Calculated properties

amorphous InGaZnO4 (a-InGaZnO4), O atom (bonded to 1 In, 2 Ga and 1 Zn; 2.58 Å from the defect) at an O vacancy holding two H (charge +2; as one H on metal and a hydroxyl; the missing O was bonded to 2 In and 1 Ga; nearest metals Ga at 1.8 Å, In at 2.1 Å, In at 3.0 Å, Ga at 3.7 Å and Ga at 3.7 Å) / HSE06 on r2SCAN geometries (remark: such values missed their lab check; a learned potential made the glass; the sign means little, as η is near 1) / C_Q(¹⁷O): -3.88 MHz
SiOCH model surface of methylated a-SiO2 (2.8 Si-CH3/nm², 1.4 OH/nm²), reaction OH* + HCOOH → O2CH* + H2O, cell footprint 1.45 nm², gas pressure set to 10 Pa / transition-state theory on optB88-vdW//r2SCAN+rVV10 (remark: not checked against measurements; one patch of a glass that a learned potential made; the slab may have a lower form) / Arrhenius activation energy for product desorption into the gas phase at 250 °C: 0.26 eV / log10 of the first-order rate constant for desorption of the gaseous product in s⁻¹ at 250 °C: 12.3
pristine m-HfO2(001), ordered monolayer of the thiol C11H24S (R-SH → RS* + H*, R = undecyl, H* on a surface anion), packing density 3.79 molecules/nm², 1 per supercell / rev-vdW-DF2 (remark: this kind of calculation missed its lab check; such tilts were far too large) / tail-group tilt (from surface normal): 49 deg